At the PET-OMAD-S (machine-learned potential) level, Ag3 Cu3 Sb1 Sn1 (Pmm2, no. 25) (+1% equibiaxial strain in (001)) shows a mean atomic volume of 16.5 Å^3/atom.
According to GGA-PBE, Cu3 Ni1 (Pmmm, no. 47) has a mean atomic volume of 11.6 Å^3/atom.
At the CHGNet 0.3.0 (machine-learned potential) level, ordered Ta0.25Nb0.75As0.25P0.75 (Cm, no. 8) (+1% equibiaxial strain in (001)) shows a mean atomic volume of 16.6 Å^3/atom.
According to GGA-PBE, La1 O6 Pb2 Ta1 (R-3, no. 148) has a mean atomic volume of 15.9 Å^3/atom.
According to MACE-MPA-0 (machine-learned potential), ordered PtGe0.5Si0.5 (Pmc2_1, no. 26) has a mean atomic volume of 16.0 Å^3/atom.
At the PET-OMat-S (machine-learned potential) level, TiWNi2Si4 (P2/m) (at 4 GPa) shows a mean atomic volume of 13.0 Å^3/atom.
According to RPBE, tungsten digermanide (WGe2) (I4/mmm, no. 139) (P = 4.5 GPa) has a mean atomic volume of 15.3 Å^3/atom.
At the GGA-PBEsol level, Ga4As3Bi (Pmm2) shows a mean atomic volume of 24.7 Å^3/atom.